DFT results

* triclinic MgV$_{4}$O$_{10}$(01$\bar{1}$) [P$\bar{1}$, No. 2]: r2SCAN+U adsorption energy E$_{ads}$ of H$_{2}$O on a surface metal or metalloid cation -1.16 eV, adsorption energy E$_{ads}$ of CO on a surface metal or metalloid cation -0.50 eV, cation-site adsorption energy of CO relative to that of H$_{2}$O 0.65 eV
* spinel ZnFe$_{2}$O$_{4}$(110) [Fd$\bar{3}$m, No. 227], on: cation: r2SCAN+U (remark: with the H2O split) adsorption energy E$_{ads}$ of H$_{2}$O on a surface metal or metalloid cation -1.92 eV, cation-site adsorption energy of H$_{2}$O relative to that of NH$_{3}$ -0.27 eV
* Hf3SnO8 [P2], (111) surface: DFT (r2SCAN) (remark: with the H2O split) adsorption energy E$_{ads}$ of H$_{2}$O on a surface metal or metalloid cation -2.14 eV, cation-site adsorption energy of H$_{2}$O relative to that of NH$_{3}$ -0.16 eV
* rhombohedral Mo$_{2}$O$_{3}$(11$\bar{2}$0) [R$\bar{3}$c, No. 167], on: cation: r2SCAN+U (remark: with the H2O split) adsorption energy E$_{ads}$ of H$_{2}$O on a surface metal or metalloid cation -2.65 eV, cation-site adsorption energy of CO relative to that of H$_{2}$O 1.34 eV
* rhombohedral MgMnHf$_{2}$O$_{6}$(10$\bar{1}$1) [R3, No. 146]: r2SCAN+U (remark: with the H2O split) adsorption energy E$_{ads}$ of H$_{2}$O on a surface metal or metalloid cation -2.32 eV
* rhombohedral Sc$_{3}$RhO$_{6}$(0001) [R$\bar{3}$, No. 148]: DFT (r2SCAN) (remark: with the H2O split) adsorption energy E$_{ads}$ of H$_{2}$O on a surface metal or metalloid cation -2.13 eV, cation-site adsorption energy of CO relative to that of H$_{2}$O -0.19 eV
* rhombohedral Ag$_{2}$ZrTeO$_{6}$(11$\bar{2}$3) [R$\bar{3}$, No. 148]: DFT (r2SCAN) adsorption energy E$_{ads}$ of H$_{2}$O on a surface metal or metalloid cation -1.07 eV, adsorption energy E$_{ads}$ of NH$_{3}$ on a surface metal or metalloid cation -1.07 eV, cation-site adsorption energy of H$_{2}$O relative to that of NH$_{3}$ 0.00 eV
* orthorhombic FeTi$_{2}$O$_{5}$(110) [Cmcm, No. 63]: r2SCAN+U (remark: with the H2O split) adsorption energy E$_{ads}$ of H$_{2}$O on a surface metal or metalloid cation -1.04 eV, cation-site adsorption energy of CO relative to that of H$_{2}$O 0.62 eV
* langasite-type Sr$_{3}$Ga$_{3}$TaSi$_{2}$O$_{14}$(10$\bar{1}$0): DFT (r2SCAN) (remark: with the H2O split) adsorption energy E$_{ads}$ of H$_{2}$O on a surface metal or metalloid cation -1.75 eV
* monoclinic Gd$_{2}$Mo$_{3}$O$_{12}$(010) [C2/c, No. 15]: r2SCAN+U adsorption energy E$_{ads}$ of H$_{2}$O on a surface metal or metalloid cation -1.05 eV, adsorption energy E$_{ads}$ of NH$_{3}$ on a surface metal or metalloid cation -1.12 eV, cation-site adsorption energy of H$_{2}$O relative to that of NH$_{3}$ 0.08 eV
* monoclinic PbZrO$_{4}$(010) [P2/c, No. 13], on: cation: DFT (r2SCAN) adsorption energy E$_{ads}$ of H$_{2}$O on a surface metal or metalloid cation -0.97 eV, adsorption energy E$_{ads}$ of NH$_{3}$ on a surface metal or metalloid cation -1.07 eV, cation-site adsorption energy of H$_{2}$O relative to that of NH$_{3}$ 0.09 eV
* triclinic CeZr$_{11}$O$_{24}$(001) [P1, No. 1]: DFT (r2SCAN) (remark: with the H2O split) adsorption energy E$_{ads}$ of H$_{2}$O on a surface metal or metalloid cation -1.43 eV, cation-site adsorption energy of H$_{2}$O relative to that of NH$_{3}$ -0.30 eV
* Sr3Co2O6 [C2/c], (010) surface, on: cation: r2SCAN+U (remark: with the H2O split) adsorption energy E$_{ads}$ of H$_{2}$O on a surface metal or metalloid cation -1.86 eV
* monoclinic MgTi$_{2}$O$_{5}$(10$\bar{1}$) [C2/c, No. 15], on: cation: r2SCAN+U (remark: with the H2O split) adsorption energy E$_{ads}$ of H$_{2}$O on a surface metal or metalloid cation -2.33 eV
* cubic In$_{3}$VO$_{6}$(111) [Ia$\bar{3}$, No. 206], on: cation: r2SCAN+U (remark: with the H2O split) adsorption energy E$_{ads}$ of H$_{2}$O on a surface metal or metalloid cation -1.24 eV, cation-site adsorption energy of CO relative to that of H$_{2}$O 0.71 eV
* orthorhombic ZnGaAlO$_{4}$(110) [Imma, No. 74]: DFT (r2SCAN) adsorption energy E$_{ads}$ of H$_{2}$O on a surface metal or metalloid cation -1.31 eV, adsorption energy E$_{ads}$ of NH$_{3}$ on a surface metal or metalloid cation -1.44 eV, cation-site adsorption energy of H$_{2}$O relative to that of NH$_{3}$ 0.13 eV